Calculated properties

## wurtzite aluminum nitride, Li_Al center, charge 0, spin 1, about Cs symmetry, nucleus: N with 3 Al at 1.89 to 1.91 Å and 1 Li at 2.20 Å, with the most spin, mean of 2 alike
DD-PBE0 on HSE06 geometries results
isotropic ¹⁴N hyperfine coupling a: 9.92 MHz
axial ¹⁴N hyperfine coupling b (A∥ = a + 2b): 17.0 MHz
quadrupole coupling eQVzz/h of ¹⁴N: 5.42 MHz
net spin on the atom (in its Voronoi cell): 0.732 electrons

## hexagonal gallium nitride, Pt_i center, charge +3, spin 1/2, about C1 symmetry, nucleus: N with 4 Ga at 1.98 to 2.03 Å and 1 Pt at 2.37 Å, 2.37 Å from the atom with the most spin
r2SCAN on HSE06 geometries results
remark: this charge is never the stable one; in a test radical the isotropic part was over 25% off the all-electron value
isotropic ¹⁴N hyperfine coupling a: 44.7 MHz
axial ¹⁴N hyperfine coupling b (A∥ = a + 2b): 7.86 MHz

## hexagonal boron nitride, O_N–O_N, at the measured lattice, charge +1, spin 1/2, about Cs symmetry, nucleus: N with 3 B at 1.45 Å, 3.88 Å from the atom with the most spin, mean of 2 alike
PBEsol on HSE06 geometries results
isotropic ¹⁴N hyperfine coupling a: 1.01 MHz
axial ¹⁴N hyperfine coupling b (A∥ = a + 2b): 0.17 MHz
quadrupole coupling eQVzz/h of ¹⁴N: -0.13 MHz
net spin on the atom (in its Voronoi cell): 0.003 electrons